Computed values

Calculations on sanmartinite (WZnO4) (+2% strain applied along the [010] axis) with AM05 yield an energy relative to the unstrained cell of 1.864 meV/atom and a uniaxial stress, positive in tension of 2.653 GPa.